Formula  Space group  Case  Method  Remark  Result
the gas-phase ligand exchange Ru(Me-amd)2(CO)2 + SiH2Cl2 → Ru(Me-amd)Cl(CO)2 + SiH2ClN(C(CH3)(NCH3))(CH3)  -  Me-amd: N,N'-dimethylacetamidinate  ωB97X-D3(BJ)  -  entropy of activation at 298 K and 1 bar (singlet pathway, from separated reactants) -219.6 J/(mol K); zero-point energy correction to the activation enthalpy from separated reactants (singlet pathway) 10.0 kJ/mol
SiCl2I2 adsorbed on Si-terminated tetragonal WSi2(112)  -  -  detailed balance with unit sticking on RPBE//rev-vdW-DF2  the same calculation in rev-vdW-DF2 missed its lab check on binding energies; an adsorbate has partly split  log₁₀ of the desorption rate coefficient in s⁻¹ at 200 °C 11.9; log₁₀ of the desorption rate coefficient in s⁻¹ at 300 °C 12.6; log₁₀ of the desorption rate coefficient in s⁻¹ at 400 °C 13.0
vacancy-compensated Sc-doped HfO2 (monoclinic, P21/c) with 6.25% Sc on cation sites and 1.56% vacancies on O sites  -  lattice-matched to the polar phase's (001) plane under 0% biaxial strain, own minimum-energy orientation, cation disorder from a single Hf30Sc2O63 SQS  r2SCAN+rVV10  -  volumetric mass density 9.844 g/cm3; effective polar phonon frequency 348 1/cm
amorphous InGaZnO_x (In/Ga/Zn molar ratio 2/1/3)  -  Zn atom (bonded to 5 O; 3.71 Å from the defect) at an O vacancy (charge 0; the missing O was bonded to 2 In and 2 Zn; nearest metals Zn at 1.6 Å, In at 1.7 Å, In at 2.4 Å, Zn at 2.4 Å and Zn at 3.7 Å)  HSE06 on r2SCAN geometries  such values missed their lab check; a learned potential made the glass  ⁶⁷Zn NQCC (C_Q) 16.9 MHz
wurtzite-structure Al0.75Sc0.25N with 8.33% of its cation sites occupied by La  -  (0001) film, +3% epitaxial strain, one Al32Sc12La4N48 SQS supercell, single-domain state  LDA  not checked against measurements  stiffness coefficient C11 244 GPa; stiffness coefficient C12 125 GPa; stiffness coefficient C13 128 GPa; stiffness coefficient C33 159 GPa; stiffness coefficient C44 96 GPa
O vacancy near the amorphous HfO2/amorphous InGaZn4O7 interface  -  mixed Ga/Zn coordination (1 Ga, 3 Zn), 2.7 Å inside a-InGaZn4O7 from interface 1  HSE06  one site in one model; one charge is only metastable; the glass itself may hold the carrier; includes a wider rearrangement of the stack; not converged with the cell's size; a lower structure may be missing; this method missed its lab check; includes rebonding  total mass-weighted displacement, +2/0 26.3 amu^½ Å
DMAC (AlMe2Cl) on bare Al(111)  -  not dissociated, surface concentration 0.91E14 cm-2  vdW-DF2  -  length of the shortest adsorbate-to-surface Cl-Al bond 2.46 Å
Ru_4/SiO2(101) (α-cristobalite, 4.9 Si-CH3 nm⁻²)  -  -  r2SCAN+rVV10  this method missed its lab check; reactions weren't searched for, so a lower one may exist  energy of the configuration with broken surface bonds relative to the lowest-energy intact one -0.57 eV
an extra Pb atom in hydrogenated amorphous silicon carbonitride (SiCN:H) with 39% H  -  charge +1, mean over cells' lowest sites  r²SCAN  the glass is a bond-switching model; charge or spin leaves the guest in some cells  net Bader charge of Pb 0.77 e; total magnetic moment 1 μ_B
4H-SiC(0001), with one H on each top Si atom, after replacing 3.1 H per nm² by F  -  surface area of 0.98 nm² per cell  r2SCAN+rVV10  on the hexagonally stacked one of this polytype's two terraces  initial mean Bader charge of surface Si later bonded to 1 added F 2.87 e; average Bader charge on surface Si atoms with 1 added F, after surface modification 3.05 e; mean Si–C back-bond length before modification, for back bonds that stay intact, surface Si bonded to 1 of the added F 1.879 Å; mean bond distance from surface Si carrying 1 added F to its back-bonded C neighbors, intact bonds, after modification 1.865 Å
gaseous Ta(NEt)Br3⁻  -  doublet, anion of: tribromo(ethylimido)tantalum  ωB97X-D3(BJ)  -  Ta–N distance 1.768 Å; shortest center-to-ligand Ta-Br distance 2.518 Å; maximum centre-to-ligand Ta–Br distance 2.549 Å; minimum bond angle θ(Br–Ta–Br) 92 °; widest angle at tantalum between two Ta–Br bonds 116 °; minimum Br-Ta-N angle 108 °
the reaction MoOCl4(g) + 1/2 (CH3)3CNH2(g) → Mo(s) + 1/2 CH3CN(g) + CO(g) + 4 HCl(g)  -  -  optB88-vdW//rev-vdW-DF2  this method missed its lab check, putting depositions too far uphill  ΔE_elec of reaction 4.13 eV; reaction free energy ΔG(T = 200 °C, p_i = 1 bar for each gas) 0.93 eV; reaction free energy ΔG(T = 300 °C, p_i = 1 bar for each gas) 0.37 eV; reaction free energy ΔG(T = 400 °C, p_i = 1 bar for each gas) -0.20 eV
gaseous Rh(SiH3)(CO)3  -  name: tricarbonyl(silyl)rhodium  r2SCAN-D4//ωB97X-D3(BJ)  not checked against measurements  vertical ionisation energy (VIE) 8.70 eV; adiabatic ionisation potential (AIP) 8.28 eV; vertical electron affinity (VEA) 1.42 eV; electron affinity (adiabatic) 1.94 eV; negative-ion vertical detachment energy 2.54 eV
Rh on Hf's site in amorphous Hf41Si11N48  -  mean over sites  PBEsol on r2SCAN geometries  not checked against measurements; a learned potential made the glass; some hops differ from the host atom's; some hops don't start from their lowest state; sites were chosen for an easy hop of the host's atom  solute–vacancy binding energy for an adjacent Hf vacancy (positive = attraction) -0.87 eV; vacancy-hop activation energy relative to Hf self-diffusion (migration barrier difference minus binding energy) -0.12 eV
gaseous Ga(NEtMe)2  -  name: bis(ethylmethylamido)gallium  ωB97M-V without VV10//ωB97X-D3(BJ)  -  net dipole moment 0.35 D
indium zinc oxide (amorphous, 1 In per 3 Zn)  -  O atom (bonded to 1 In and 3 Zn; 3.51 Å from the defect) at interstitial H (charge -1; as H on metal; nearest metals Zn at 1.7 Å, Zn at 1.7 Å, Zn at 2.9 Å, In at 2.9 Å and Zn at 3.1 Å)  r²SCAN  not checked against measurements; a learned potential made the glass; usually not the lowest form at this charge; without the cell's charged background, about 0.2 eV higher per unit of positive charge; with the core hole its sign may differ  ΔE_B(O 1s, initial state) with respect to the pristine-film O average -0.40 eV; initial-state oxygen 1s core-electron binding energy minus that of the same atom without the defect -0.32 eV
Al2O3 (amorphous, 7.2 surface OH per nm²)  -  Al atom (bonded to O and 2 C, and to O of the surface) of intact adsorbed AlMe2(OiPr), at a coverage of 0.90/nm²  r2SCAN ΔSCF on r2SCAN+rVV10 geometries  its lab check passed, but had no case like this; one small patch, and a learned potential made the glass; the surface is metastable, as it has a lower form; a bond of the surface opens  Al 2p3/2 BE shift from the substrate signal -0.59 eV; Al 2p3/2 CLS in the initial-state approximation, relative to the substrate peak -0.76 eV; final-state (screening) contribution to the Al 2p3/2 binding energy shift from the substrate line 0.17 eV
amorphous InGaZnO_x (In/Ga/Zn molar ratio 1/1/2)  -  O atom (bonded to 1 In, 1 Ga and 2 Zn; 3.54 Å from the defect) at an O vacancy holding two H (charge +2; as one H on metal and a hydroxyl; the missing O was bonded to 2 In and 2 Zn; nearest metals Zn at 1.8 Å, In at 2.1 Å, In at 2.4 Å, Zn at 3.0 Å and Ga at 3.4 Å)  r²SCAN  such values missed their lab check; a learned potential made the glass; the sign means little, as η is near 1  ¹⁷O QCC (C_Q) 3.47 MHz; quadrupolar asymmetry parameter η_Q 0.95
aqueous Si(OH)2O(SiH2O)2 + HF ring-opening reaction (Si–O scission at Si(OH)2-O, cluster model of strained SiO2)  -  extra explicit waters: 3, etchant: 1 M, mechanism: associative  r2SCAN-D4/SMD//B3LYP-D4  this method missed its lab check  Gibbs free energy of the reactant complex relative to the separated reactants at 25 °C 13.3 kJ/mol; G(TS1) − ΣG(isolated reactants) at 25 °C (Si–F bond formation and 2 H transfers) 45.5 kJ/mol; free energy of the adduct intermediate relative to the isolated reactants at 25 °C 38.4 kJ/mol; Gibbs free energy change from the separated reactants to the product complex at 25 °C -8.3 kJ/mol
Si3Ge (P-4m2) with Ga on 2.08% of the Ge sites (2.5×10²⁰ cm⁻³)  -  ordered alloy, periodic array of neutral dopants, at the undoped r2SCAN lattice, no spin-orbit coupling  TASK on r2SCAN geometries  the same calculation in HSE06 missed its lab check  computed dopant-induced band-gap change ΔE_g between host-derived band edges -0.037 eV
Pb on S's site in free-standing monolayer 2H-MoS2  -  -  r2SCAN+rVV10+SOC  such values missed their lab check  (+2/+1) CTL above the VBM -0.70 eV; (+2/+1) CTL below the CBM 2.43 eV; vacuum-aligned ε(+2/+1) -6.83 eV; (+1/0) CTL above the VBM 0.23 eV; (+1/0) CTL below the CBM 1.50 eV; vacuum-aligned ε(+1/0) -5.90 eV
Zn at the coincidence interface of Cu(111) with N-terminated WC-type TaN(0001)  -  substituting for Cu 0.8 Å from the interface plane, one solute atom per 0.66 nm², matched at 4:3 surface cells, rotated by 30°, TaN strained by -0.6% and -0.6%  r²SCAN  not checked against measurements; an idealized interface, with no sites tried inside the TaN  solute segregation energy, referenced to a substitutional site in bulk Cu (negative values favour segregation) -0.05 eV
amorphous Ga-Zn oxide (Ga:Zn = 5:1)  -  O atom (bonded to 3 Ga and 1 Zn; 3.56 Å from the defect) at interstitial H (charge +1; as a hydroxyl; nearest metals Ga at 2.4 Å, Zn at 2.4 Å, Ga at 2.6 Å, Ga at 3.1 Å and Ga at 3.2 Å)  r²SCAN  not checked against measurements; a learned potential made the glass; without the cell's charged background, about 0.2 eV higher per unit of positive charge; with the core hole its sign may differ  ΔE_B(O 1s, initial state) with respect to the pristine-film O average 0.35 eV; initial-state oxygen 1s core-electron binding energy minus that of the same atom without the defect 0.13 eV
fluorinated wurtzite ZnO(10-10) with 11.9 F/nm²  -  reaction Zn(HCOO)2* → Zn vacancy + Zn(HCOO)2(g) at a top Zn atom (originally bonded to 4 F and 1 O), surface area of 1.34 nm² per cell  ωB97M-V//r2SCAN+rVV10  not checked against measurements; the surface is metastable, as it has a lower form  energy change on desorption of the etch product 3.01 eV
removal of CO from gaseous Mo(C4H6)(CO) to leave Mo(C4H6)  -  ligand: butadiene  r2SCAN-D4//ωB97X-D3(BJ)  not checked against measurements; a ground state's spin is unsure  bond dissociation energy D_0 2.38 eV
a free-standing (110) film of 3 cation layers cut from monoclinic (P21/c) ZrO2  -  bare  one-shot HSE06 on r2SCAN+rVV10 orbitals and geometries  not checked against measurements; the k-mesh can miss a band edge  ionisation energy I measured to the upper of the slab's two vacuum levels 6.27 eV; ionisation energy on the lower-vacuum-level side 6.17 eV; E_EA on the high-vacuum-level side of the film 1.61 eV; electron affinity χ at the face with the lower vacuum level 1.51 eV; computed electronic band gap (counting any surface states) 4.66 eV
Pd3P  Pnma  r2SCAN structure, axes c < a < b  HSE06 + Boltzmann transport with a constant relaxation time  the same calculation in r2SCAN missed its lab check on Hall coefficients for a constant mean free path  low-field ordinary Hall constant at 295 K for a field applied along the a direction (positive if hole-like) 0.702 ×10⁻¹⁰ m³/C; low-field ordinary Hall constant at 295 K for a field applied along the b direction (positive if hole-like) -1.15 ×10⁻¹⁰ m³/C; R_H (ordinary, B → 0, B ∥ c, T = 295 K, negative if electron-like) -2.38 ×10⁻¹⁰ m³/C; ordinary ⟨R_H⟩ (295 K, B → 0, orientation average) -0.943 ×10⁻¹⁰ m³/C
α-stannous oxide  P4/nmm  substitutional phosphorus impurity at the oxygen site (PO)  r2SCAN+rVV10 with HSE06 band edges  this method missed its lab check  max. stable charge state q 0.00 e; lowest stable net charge -1 e
Al(CH3)2Cl2* dissociation into Al(CH3)Cl2* and CH3* on the Al/Rh-terminated RhAl(110) surface  -  -  rev-vdW-DF2  this method missed its lab check  activation energy from the adsorbed reactant 0.13 eV
gaseous SbH  -  name: antimony monohydride  CCSD(T)//ωB97X-D3(BJ)  not checked against measurements  vertical ionisation energy (VIE) 8.62 eV; adiabatic ionisation potential (AIP) 8.63 eV; vertical electron affinity (VEA) 1.21 eV; electron affinity (adiabatic) 1.22 eV; negative-ion vertical detachment energy 1.21 eV
aluminum substituted for nickel at the (011) twin boundary in MnP-structured NiSi  -  segregant areal density 1.51 nm^-2  GGA-PBEsol  not checked against measurements  E_seg (best site, relative to the matching site in bulk NiSi, negative if bound) -0.67 eV
antipolar orthorhombic (Pbca) ZrO2 with Sc on 12.5% of the cation sites and Nb on 12.5% of the cation sites  -  stress-free, one quasi-random Zr24Sc4Nb4O64 cell  r2SCAN+rVV10  not checked against measurements  energy referenced to the polar Pca21 structure -13.0 meV per formula unit